First-principles data

Calculations on Ru at the Zr position in m-zirconium(IV) oxide (spin state with total moment 1 μB for defect charge -3 and 0 μB for defect charge -4, metastable form of the defect at charge -3) with DFT (r2SCAN) (remark: one charge is never the lowest (negative U); a lower electronic state was found; the carrier changes its orbital on the way; one vibration describes it poorly; such barriers missed their lab check, and real ones can be far lower) yield a classical electron capture barrier at charge -3 from the configuration coordinate diagram of 0.39 eV and a non-radiative electron-capture barrier by Marcus theory, starting from charge state -3 of 0.16 eV.
Calculations on H2O adsorbed on a full inhibitor layer of acetylacetone (enol) (bound by Hacac + NH2* → C5H7O2* + NH3; 3.4 per nm²) on NH2/NH-terminated amorphous Si3N4 (4.3 NH2/nm², 4.3 NH/nm²) (1.16 nm² surface unit cell) with transition-state theory on HSE06-D3(BJ)//r2SCAN+rVV10 (remark: r2SCAN+rVV10 missed its lab check on layers' densities and losses; one patch of a glass that a learned potential made; the slab has a lower form) yield an Arrhenius parameter Ea of molecular desorption at 250 °C of 0.26 eV, a log10 of the molecular desorption rate constant in s⁻¹ at 150 °C of 12.2 and a log10 of the molecular desorption rate constant in s⁻¹ at 250 °C of 12.8.
Calculations on an adsorbed W monomer on Ge(100)-(2×1) with one H at each end of every surface dimer (with any surface reaction taken into account) with r2SCAN+rVV10 (remark: this method missed its lab check; it reacts with the surface, and a lower structure may well be missing) yield an energy released on adsorbing a free atom from vacuum (positive if exothermic) of 4.29 eV.
With r2SCAN with half a core hole, we obtain for an O atom (neighbours Ga at 1.85 Å (which has 4 O), Ga at 1.85 Å (4 O), In at 2.15 Å (5 O)) in amorphous indium gallium zinc oxide with an atomic ratio of In:Ga:Zn = 2:2:1 (pristine structure from quench run 4, 1 eV line broadening, absolute energy scale set by the measured peak of ZnO) (remark: such values missed their lab check; a learned potential made the glass) an O K-edge onset energy (σ = 0.25 Mb) of 532.72 eV, an O K-edge XAS centroid (528–548 eV) of 539.20 eV, a location of the 1st of 4 maxima in the O K-edge absorption cross-section of 534.8 eV, an O K-edge XAS peak position (peak 2 of 4) of 537.7 eV, a photon energy at the 3rd of 4 O K-edge absorption maxima of 539.8 eV and an O K-edge XAS peak position (4th of 4 peaks) of 546.4 eV.
With PBEsol ΔSCF on r2SCAN+rVV10 geometries, we obtain for an F atom (bonded to B, and to Al of the surface) of intact adsorbed BF3 on bare (110) face of RuAl (coverage 1.00 × 10¹⁴ cm⁻²) (remark: not checked against measurements) a F 1s binding energy plus the adsorbate-free surface's work function minus the 1s binding energy of F bonded to B in gaseous BF3 of -4.11 eV.
With optB88-vdW//rev-vdW-DF2, we obtain for the dissociation of adsorbed SiCl3N(CH3)2 into adsorbed SiCl2N(CH3)2 and Cl on the Ni/Si-terminated NiSi(111) surface (remark: not checked against measurements) a reaction energy at infinite separation of the adsorbed species of -1.72 eV.
Calculations on the dissociation of adsorbed AlH2F into adsorbed AlH2 and F on the Al/Co-terminated CoAl(110) surface with harmonic transition-state theory on rev-vdW-DF2 (remark: this method missed its lab check on barriers) yield a log10 kf(200 °C) in s⁻¹ of -2.5, a log10 kf(300 °C) in s⁻¹ of 0.0, a log10 kf(400 °C) in s⁻¹ of 1.8, a log10 of the reverse rate constant in s⁻¹ at 300 °C, per site at unit coverages of 12.3 and a log10 of the reaction probability per gas-surface collision at 300 °C of 0.0.
Calculations on a substitutional Ca dopant in diamond (carbon) (net charge -2 per defect, number density 1 x 10^20/cm^3, scattering by free charge carriers excluded) with HSE06 (partly with r2SCAN force constants) + T-matrix and Boltzmann transport (remark: the same calculation in r2SCAN missed its lab check on dopants that give free carriers; from a small supercell, whose images affect the defect strongly) yield a lattice thermal conductivity at 300 K with a boundary scattering length of 20 nm of 61.7 W m⁻¹ K⁻¹, a lattice thermal conductivity at 300 K with a boundary scattering length of 100 nm of 163 W m⁻¹ K⁻¹ and a lattice thermal conductivity at 300 K with a boundary scattering length of 1000 nm of 313 W m⁻¹ K⁻¹.
With HSE06 on r2SCAN geometries, we obtain for an O atom (bonded to 3 Ga; 3.95 Å from the defect) at interstitial H (charge -1; as H on metal; nearest metals Ga at 1.5 Å, Ga at 1.9 Å, Ga at 2.9 Å, Ga at 3.2 Å and Ga at 3.3 Å) in Ga2O3 (amorphous) (remark: such values missed their lab check; a learned potential made the glass; usually not the lowest form at this charge) a C_Q(¹⁷O) of 6.04 MHz.
With r2SCAN+rVV10//rev-vdW-DF2, we obtain for the surface reaction SiF* + H* → HF* + Si* on the Mo(110) surface (remark: the same calculation in rev-vdW-DF2 missed its lab check) a transition-state energy relative to the separately adsorbed reactants of 2.79 eV.
With DFT (r2SCAN), we obtain for Al_Ru-V_Ru pair in tetragonal Al3Ru2 (space group No. 139) (remark: this method missed its lab check on diffusion in compounds; uses lower magnetic states in which it wasn't relaxed) an effective E_f of the defect in stoichiometric material at 300 °C of 3.60 eV.
With transition-state theory with Eckart tunneling on PW6B95-D3(BJ)//ωB97X-D3(BJ), we obtain for the gas-phase protolysis IrCp(CO)2 + CH3OH → Ir(CH3O)(CO)2 + CpH (remark: the same calculation in ωB97M-V missed its lab check on rates) a log10 k at 100 °C (high-pressure limit, k in cm³ molecule⁻¹ s⁻¹) of -30.8, a log10 k at 200 °C (high-pressure limit, k in cm³ molecule⁻¹ s⁻¹) of -26.4, a log10 k at 300 °C (high-pressure limit, k in cm³ molecule⁻¹ s⁻¹) of -24.2 and a log10 k at 400 °C (high-pressure limit, k in cm³ molecule⁻¹ s⁻¹) of -22.7.
With DD-RSH-CAM, we obtain for Cd at the Al position in monoclinic Al7GaN8 (space group No. 8) (atomically ordered alloy, substitution at the 2a Wyckoff site, 4 neighbouring N atoms, average site–N distance 1.90 Å) (remark: a lower state may be missing; this method missed its lab check on levels) a PL band width W(300 K) for electron capture by the 0 state of 0.57 eV.
Calculations on w-GaN:Er with Er at 33.3% of cation sites (stress-free, Ga32Er16N48 SQS supercell, one configuration, monodomain) with hybrid DFT (HSE06) (remark: the same calculation in r2SCAN+rVV10 missed its lab check) yield a d33 of 14.3 pm/V, a d31 of -6.0 pm/V, a d15 of -4.4 pm/V and a d33,f (clamped film, along c) of 7.94 pm/V.
With DFT (PBEsol), we obtain for a pseudomorphic Ru monolayer on Cu(111) (remark: the added element's arrangement is assumed) a WF of 5.6 eV.
With rev-vdW-DF2, we obtain for C2H5* → C2H4* + H* on the Si-terminated Mo3Si(110) surface (remark: this method missed its lab check) a barrier height from the adsorbed reactant to the transition state of 1.15 eV.
With PBE0-D3(BJ)//ωB97X-D3(BJ), we obtain for the gas-phase ion-pair formation e⁻ + MoCpH(CO)3 → MoCp(CO)3⁺ + H⁻ + e⁻ (remark: not checked against measurements) an Eth (thermochemical, 0 K) of 9.55 eV.
With r2SCAN ΔSCF on r2SCAN+rVV10 geometries, we obtain for a C atom (bonded to 3 H and C) of intact adsorbed EtOH on dried amorphous SiO2, with strained, exposed Si and 1.4 free OH per nm² (coverage 0.69 per nm²) (remark: not checked against measurements; one small patch, and a learned potential made the glass; the surface is metastable, as it has a lower form) a core-level C 1s binding-energy shift (relative to C bonded to 3 H and C in gaseous EtOH) of 0.70 eV, an initial-state part of the C 1s shift (relative to C bonded to 3 H and C in gaseous EtOH) of 1.56 eV and a final-state (screening) part of the C 1s shift (relative to C bonded to 3 H and C in gaseous EtOH) of -0.86 eV.
Calculations on interstitial W in hexagonal WAl5 (space group No. 182) with r2SCAN + defect scattering theory (remark: not checked against measurements; only the initial slope, as a whole at.% may add far less; a host atom left its site as it relaxed; may depend on the cell's size) yield an orientationally averaged specific residual resistivity (dilute limit) of 67.2 μΩ cm per at.%, a dρ_0,a/dc (c → 0) of 60.2 μΩ cm per at.% and a Δρ0,c per at.% in the dilute limit of 81.1 μΩ cm per at.%.
Calculations on the Ca–H complex (Ca_Hf–H_i) in monoclinic hafnium(IV) oxide (space group No. 14) (charge -1, C1 symmetry, local vibrational mode: the highest of 3, mainly a stretch of O-H) with RPBE at r2SCAN's lattice (remark: rough, as the stretch pulls hard on its neighbours) yield a mode frequency (harmonic) of 2950 cm-1.
Calculations on the gas-phase reaction Al(dmap)(CH3)2 → Al(CH3NCH2CH(CH3)O)(CH3)2 + CH3 (dmap: 1-dimethylamino-2-propoxide) with optB88-vdW//PBE0-D3(BJ) (remark: not checked against measurements) yield a ΔH_298K of reaction of 296.1 kJ mol⁻¹.
Calculations on the gas-phase reaction CH3CH2OH + SiF(OSiH3)3 → HF + Si(OSiH3)3(OCH2CH3) (second reactant: a molecular model of a fluoride; surface modeled: silica) with PBE0-D3(BJ)//ωB97X-D3(BJ) (remark: not checked against measurements) yield an enthalpy of the singlet transition state relative to the separated reactants at 298 K of 74.0 kJ mol⁻¹.
Calculations on the reaction Ir(EtCp)(chd)* + O* → Ir(cyclo[CH2CHCHCHCHCH])(EtCp)* + OH* on Ir(111) (chd: 1,3-cyclohexadiene) with RPBE//rev-vdW-DF2 (remark: this method puts whole depositions too far uphill) yield a reaction energy at infinite separation of the adsorbed species of -1.33 eV.
With transition-state theory on CCSD(T)//PBE0-D3(BJ), we obtain for the gas-phase reaction ZnH(OMe) → ZnH2 + HCHO (remark: not checked against measurements) a log10(k∞/s⁻¹) at 200 °C of -4.3, a log10(k∞/s⁻¹) at 300 °C of -1.2 and a log10(k∞/s⁻¹) at 400 °C of 1.0.
Calculations on gaseous SnH3(SiH3) (name: trihydrido(silyl)tin) with ωB97M-V//ωB97X-D3(BJ) (remark: not checked against measurements; the ion is at best metastable) yield an electron affinity E(optimized neutral) − E(optimized anion) of -0.06 eV and a first VDE of the corresponding monoanion of 1.19 eV.
Calculations on the aqueous conversion of [Ru(P2O7)(H2O)4]⁻ (octahedral, doublet, ligand bound by 2 phosphoryl O) to [Ru(H2P2O7)(OH)2(H2O)2]⁻ (octahedral, doublet, ligand bound by 2 phosphoryl O, protonated at phosphoryl O ×2) (balanced by liquid water; ligand, in any protonation state: pyrophosphate) with ωB97M-V/SMD//B3LYP-D4 with no outer waters (remark: not checked against measurements) yield a standard free energy change ΔG° at 25 °C of 2.4 kJ mol⁻¹.
Calculations on the etch step (*Si)GeH3 → *SiH + GeH2(g) (GeH2 leaving; once the site has reacted with 2 H2) on dimerized Si0.5Ge0.5(100)-(2×1) with all dimer atoms singly capped by hydrogen (cleaving the 1.53 and 2.39 Å bonds of the Ge initially bound to H (1.53, 1.53, 1.54 Å) and Si (2.39 Å), 1.22 nm² slab cell) with r2SCAN+rVV10 (remark: its k-points omit Γ, so the gap may be too wide; may include the relief of strain in an etched pit; one random arrangement of the alloy) yield a vacuum-referenced energy of the slab's highest occupied state after reaction and desorption of any volatile product of -5.07 eV and a position of the slab's lowest empty electronic level after the step and loss of any gaseous product (vacuum level set to zero) of -3.26 eV.
Calculations on the gas-phase reaction Ti(OMe)4 + H2S → Ti(OMe)3(SH) + MeOH with ωB97M(2)//PBE0-D3(BJ) (remark: not checked against measurements; the saddle lies below the separated products; the barrier from the reactants' complex may be much higher) yield a ΔH^‡ at 298 K for one step, referenced to isolated reactants of 27.0 kJ mol⁻¹.
With B2GP-PLYP-D3(BJ)//ωB97X-D3(BJ), we obtain for the gas-phase dissociative ionization e⁻ + MoO2(NMe2)2 → MoO2(NMe2)⁺ + NMe2 + 2 e⁻ (remark: not checked against measurements) an Eth (thermochemical, 0 K) of 11.21 eV.
Calculations on the reaction Mo(N(CH3)2)4(NH2)* → Mo(N(CH3)2)4(NH)* + H* on Mo/N-terminated β-Mo2N(001) with RPBE//rev-vdW-DF2 yield a barrier height from the adsorbed reactant to the transition state of 1.27 eV.
Calculations on polar Pca2₁ HfO2 containing Ca on 3.12% of cation sites together with compensating O-site vacancies on 1.56% of O sites ((001) film, equibiaxial strain -1%, one SQS realization, cell contents Hf31CaO63) with DFT-LDA (remark: not checked against measurements) yield a unit-cell parameter a of 5.133 angstrom, a b of 4.931 angstrom and a c of 5.052 angstrom.
With DD-PBE0, we obtain for substitutional F at the O site in amorphous In2O3 (remark: a learned potential made the glass; not checked against measurements; the sites that gave a value needn't be typical) a standard deviation over sites of the reaction energy for filling the O vacancy from ½F2 (charge 0 when empty, +1 when filled, Fermi level at the CBM) of 0.28 eV and a standard deviation over sites of the reaction energy for filling the O vacancy from ½F2 (charge +2 when empty, +1 when filled, Fermi level at the CBM) of 0.50 eV.